Q: What does r²SCAN+U+rVV10 shifted to the HSE06 gap give for CaMnCl4 [P2/m]?
A: The refractive index at long wavelengths is 1.74, the electronic permittivity is 3.03, the refractive index at 589 nm is 1.77, the birefringence at long wavelengths is 0.045, the birefringence at 589 nm is 0.049 and the Abbe number is 43.

Q: What does r²SCAN+rVV10 shifted to the HSE06 gap give for C16H36Ag2N8O8 [P-1]?
A: The refractive index at long wavelengths is 1.64, the electronic permittivity is 2.69, the refractive index at 589 nm is 1.66, the birefringence at long wavelengths is 0.060, the birefringence at 589 nm is 0.064 and the Abbe number is 57.

Task: estimate the r²SCAN+rVV10 shifted to the HSE06 gap result for SrAg2(CO3)2 [P-3].
Answer: refractive index at long wavelengths 1.73, electronic permittivity 2.99, refractive index at 589 nm 1.75, birefringence at long wavelengths 0.119, birefringence at 589 nm 0.126 and Abbe number 47

Q: What does r²SCAN shifted to the HSE06 gap give for RbZn2AsH2 [Cmcm]?
A: The refractive index at long wavelengths is 2.24, the electronic permittivity is 5.04, the refractive index at 589 nm is 2.39, the birefringence at long wavelengths is 0.155, the birefringence at 589 nm is 0.198 and the Abbe number is 11.

Task: estimate the r²SCAN shifted to the HSE06 gap result for sodium strontium silicide (Na10SrSi12) [I-43m].
Answer: refractive index at long wavelengths 3.37, electronic permittivity 11.3, refractive index at 589 nm 4.17, onset of direct absorption at 1 per μm 1.52 eV, computed onset above band gap 0.16 eV and onset of direct absorption at 10 per μm 1.80 eV

Task: estimate the r²SCAN shifted to the HSE06 gap result for CsMg2Zn2P3 [P-4m2].
Answer: refractive index at long wavelengths 2.71, electronic permittivity 7.33, refractive index at 589 nm 3.02, birefringence at long wavelengths 0.071, birefringence at 589 nm 0.114 and onset of direct absorption at 1 per μm 2.37 eV

Q: What does r²SCAN shifted to the HSE06 gap give for Ba5Ta2O9Cl2 [P6_3/mmc]?
A: The refractive index at long wavelengths is 1.82, the electronic permittivity is 3.31, the refractive index at 589 nm is 1.85, the birefringence at long wavelengths is 0.010, the birefringence at 589 nm is 0.013 and the Abbe number is 39.

Q: What does r²SCAN+rVV10 shifted to the HSE06 gap give for C13H14N4O3S [P-1]?
A: The refractive index at long wavelengths is 1.76, the electronic permittivity is 3.09, the refractive index at 589 nm is 1.80, the birefringence at long wavelengths is 0.349, the birefringence at 589 nm is 0.392 and the Abbe number is 23.

Task: estimate the r²SCAN+rVV10 shifted to the HSE06 gap result for CsTlGeSeS2 [C2/m].
Answer: refractive index at long wavelengths 2.33, electronic permittivity 5.41, refractive index at 589 nm 2.50, birefringence at long wavelengths 0.158, birefringence at 589 nm 0.181 and onset of direct absorption at 1 per μm 2.84 eV

Task: estimate the r²SCAN+U+rVV10 shifted to the HSE06 gap result for (NH4)2CrF5·6H2O [P-3c1].
Answer: refractive index at long wavelengths 1.45, electronic permittivity 2.11, refractive index at 589 nm 1.46, birefringence at long wavelengths 0.021, birefringence at 589 nm 0.021 and Abbe number 79

Q: What does r²SCAN+rVV10 shifted to the HSE06 gap give for C28H28N4O2S2 [P-1]?
A: The refractive index at long wavelengths is 1.87, the electronic permittivity is 3.50, the refractive index at 589 nm is 1.96, the birefringence at long wavelengths is 0.460, the birefringence at 589 nm is 0.563 and the Abbe number is 11.

Q: What does r²SCAN shifted to the HSE06 gap give for strontium tin oxide (SrSnO3) [C2/m]?
A: The refractive index at long wavelengths is 1.86, the electronic permittivity is 3.45, the refractive index at 589 nm is 1.89, the birefringence at long wavelengths is 0.051, the birefringence at 589 nm is 0.056 and the Abbe number is 34.